Q: What does MVS give for VRu$_8$ in I4/mmm?
A: The theoretical band gap is 0.0 eV.

Task: estimate the mBEEF result for Ti2TaV3C4 in P-3m1 (at 12 GPa).
Answer: theoretical band gap 0.0 eV

Task: estimate the OFR2 result for C14H12Cl6Si2 in P-1.
Answer: theoretical band gap 4.2 eV

Q: What does DFT-r2SCAN give for C$_4$H$_5$N$_2$O$_3$P in P2$_1$/c?
A: The theoretical band gap is 3.0 eV.

Task: estimate the HSE06+D3(BJ) result for W$_4$S$_6$TeSe in P1.
Answer: theoretical band gap 1.5 eV

Task: estimate the PBEsol+DMFT result for 2H-strontium nickelate (uniaxial [1-100] strain of -3%).
Answer: theoretical band gap 1.9 eV

Q: What does DFT-HSE06 give for Pb$_4$GeS$_2$Se$_3$ in R-3m (under biaxial strain of -0.5% in the (11-20) plane)?
A: The theoretical band gap is 0.6 eV.

Task: estimate the rVV10 result for BTe$_3$O$_3$F$_{15}$ in P6$_3$/m (under biaxial strain of +1.5% in the (0001) plane).
Answer: theoretical band gap 3.4 eV

Q: What does HSE06+D3 give for C$_6$H$_{12}$N$_2$S$_4$ in P-1?
A: The theoretical band gap is 1.4 eV.

Q: What does DFT-HSE06 give for MoRh$_3$Al$_2$ in P4/mmm (uniaxial [001] strain of +0.75%)?
A: The theoretical band gap is 0.0 eV.

Q: What does DFT-HSE06 give for Mg$_2$Cd$_2$S$_3$Se in R-3m?
A: The theoretical band gap is 1.3 eV.

Q: What does DFT-PBEsol give for Ir$_7$Pt in Fmm2 (uniaxial [001] strain of -3%)?
A: The theoretical band gap is 0.0 eV.

Q: What does r2SCAN+D4 give for C$_{14}$H$_{14}$Cl$_2$CdN$_2$O in P-1?
A: The theoretical band gap is 2.2 eV.

Q: What does DFT-HSE06 give for Al$_6$PSb$_5$ in Pmmm?
A: The theoretical band gap is 0.0 eV.

Task: estimate the DFT-r2SCAN result for InGa3AsSb3 in Amm2 (on the lattice of InAl3AsSb3) (remark: doubtful: the gap is so narrow that the bands may be crossed or inverted).
Answer: theoretical band gap 0.1 eV

Task: estimate the mTASK result for Sb3TeS2 in P-3m1.
Answer: theoretical band gap 0.5 eV

Task: estimate the DFT-HSE06 result for CaOF in C2/m (under biaxial strain of +3.6% in the (001) plane).
Answer: theoretical band gap 5.7 eV

Task: estimate the HSE06+D3(BJ) result for HfTi$_2$Te$_6$ in P-31m ((0001) in-plane biaxial strain of +2.4%, no out-of-plane cell relaxation).
Answer: theoretical band gap 0.0 eV

Q: What does HSE06@PBE give for In$_2$TaNbO$_8$ in P2 (under biaxial strain of -1.2% in the (010) plane)?
A: The theoretical band gap is 5.3 eV.

Task: estimate the revTPSS result for InSnBi in Pnma (under biaxial strain of +0.5% in the (010) plane).
Answer: theoretical band gap 0.0 eV

Q: What does DFT (LDA) give for RbSc5Te4Se4 in Cm (+2.4% biaxial strain in the (001) plane)?
A: The theoretical band gap is 0.6 eV.

Task: estimate the DFT-r2SCAN result for ZrNb$_2$Ti$_3$Ge$_2$Si in Amm2 ((010) in-plane biaxial strain of +2.4%, no out-of-plane cell relaxation).
Answer: theoretical band gap 0.0 eV

Task: estimate the optB88-vdW result for Na3Cu3Sb2Se2S6 in P1.
Answer: theoretical band gap 0.4 eV

Task: estimate the r2SCAN-L result for Ta$_4$Ti$_3$ in P6/mmm.
Answer: theoretical band gap 0.0 eV

Task: estimate the DFT-HSE06 result for Au$_5$Cd in P-62m (keeping the Au$_5$Zn lattice).
Answer: theoretical band gap 0.0 eV

Q: What does r2SCANh give for Cs$_2$KGaF$_6$ in Fm-3m?
A: The theoretical band gap is 8.2 eV.

Task: estimate the WC result for Hf$_2$O in P-3m1.
Answer: theoretical band gap 0.0 eV

Task: estimate the HSE12+SOC result for Ca2MgAg4Ga3 in P-4m2.
Answer: theoretical band gap 0.0 eV

Task: estimate the WC result for MnCoAl in I4mm (keeping the MnCoGa lattice).
Answer: theoretical band gap 0.0 eV

Task: estimate the HSE12s result for Pb$_5$Sn$_2$Se$_7$ in Immm (Immm site ordering, fraction of unlike pairs = 29%).
Answer: theoretical band gap 0.3 eV

Q: What does TPSS give for CdZn$_2$O$_3$ in P3m1 (keeping the MgZn$_2$O$_3$ lattice)?
A: The theoretical band gap is 0.2 eV.

Task: estimate the DFT-PBEsol result for HfTiNbGa in P4mm.
Answer: theoretical band gap 0.0 eV